Within PBEsol, LiAg$_{7}$ (space group Fm$\bar{3}$m) is found to have a lowest optical-branch frequency at the BZ center (negative for an imaginary mode) of 61.32 cm-1.
MgZnO$_{2}$ (space group R3m) (-4.5% isotropic strain within the (0001) plane) was studied in PBE, where its lowest optical-branch frequency at the BZ center (negative for an imaginary mode) equals 102.2 cm-1, its orientationally averaged electronic relative permittivity ε$_{r}$,∞ equals 3.759 and its mean long-wavelength refractive index equals 1.939.
Within PBEsol, K$_{2}$SeO (space group P6$_{3}$mc) is found to have a lowest optical-branch frequency at the BZ center (negative for an imaginary mode) of 40.32 cm-1.
Within PET-OMat-S (machine-learned potential), Ga$_{5}$Sb$_{3}$Bi$_{2}$ (space group R3m) is found to have a lowest optical-branch frequency at the BZ center (negative for an imaginary mode) of 25.22 cm-1.
GaAlSb$_{2}$ (space group P2/m) was studied in PBEsol, where its lowest optical-branch frequency at the BZ center (negative for an imaginary mode) equals 35.22 cm-1.
Within PET-MAD-S 1.6 (machine-learned potential), Ge$_{5}$SnN$_{8}$ (space group I$\bar{4}$) is found to have a lowest optical-branch frequency at the BZ center (negative for an imaginary mode) of 117.0 cm-1.
Within PBEsol, Ga2AlAs2Sb (space group P3m1) is found to have a lowest optical-branch frequency at the BZ center (negative for an imaginary mode) of 44.18 cm-1.
A 2D slab of zirconium(IV) sulfide (uniaxial strain of +4.8% in the sheet plane, transverse to the shortest primitive vector, no Poisson relaxation) was studied in GFN1-xTB (tight binding), where its lowest optical-branch frequency at the BZ center (negative for an imaginary mode) equals 124.5 cm-1.